Formula & Symmetry & System & Method & Remark & Result \\
\hline
LaCe$_{2}$In$_{2}$ & Imm2, No. 44 & uniaxial [100] strain of -1.6% & PBEsol & - & density of states within about 0.2 eV of the Fermi level 2.438 states/eV per atom; spin polarisation near the Fermi level 55.99 %; largest spin moment on one atom 0.586 μB; energy relative to the unstrained cell 0.252 meV/atom; uniaxial stress, positive in tension -0.356 GPa \\
CoPt2Ni8 & C2/m & - & rMS-RPBEl & - & density of states within about 0.4 eV of the Fermi level 1.083 states/eV per atom; spin polarisation near the Fermi level -62.75 %; largest spin moment on one atom 1.968 μB \\
Mg3Y2Lu2Co2 & P2/m & - & HISS & - & density of states within about 0.4 eV of the Fermi level 0.543 states/eV per atom \\
Mg$_{2}$NiAg & Fm$\bar{3}$m, No. 225 & - & LDA & - & bulk modulus 97 GPa \\
CuWSe4 & P2/c & - & LDA & - & formation energy -0.07 eV per atom \\
C$_{6}$Al$_{2}$Cl$_{10}$N$_{2}$S$_{4}$ & P$\bar{1}$, No. 2 & uniaxial [001] strain of +2% & r²SCAN+D4 & doubtful & electron effective mass 2.29 electron masses \\
AuGaP2Se6 & P-31c & - & rMS-RPBEl & doubtful: it includes the strain energy of another functional's geometry & formation energy -0.05 eV per atom \\
NbRu$_{5}$NiAl$_{5}$ & I$\bar{4}$m2, No. 119 & - & optB86b-vdW & - & density of states within about 0.4 eV of the Fermi level 0.479 states/eV per atom \\